- wurtzite aluminum nitride [#186], B(Al)–V(N) center, charge 0, spin 1/2, about Cs symmetry, nucleus: N with 1 B at 1.62 Å and 3 Al at 1.91 to 1.94 Å, 1.62 Å from the atom with the most spin, mean of 2 alike: r2SCAN on HSE06 geometries (remark: in a test radical the isotropic part was over 25% off the all-electron value) ¹⁴N Fermi contact hyperfine constant 11.8 MHz, ¹⁴N dipolar HFCC A_dip (A∥ = A_iso + 2A_dip) 1.71 MHz
- wurtzite GaN [P63mc], Ca on Ga's site next to S on N's site, charge +1, spin 1/2, about Cs symmetry, nucleus: N with 3 Ga at 1.95 to 2.02 Å and 1 Ca at 2.22 Å, with the most spin: r2SCAN on HSE06 geometries (remark: in a test radical the isotropic part was over 25% off the all-electron value) ¹⁴N Fermi contact hyperfine constant 44.0 MHz, ¹⁴N dipolar HFCC A_dip (A∥ = A_iso + 2A_dip) 30.9 MHz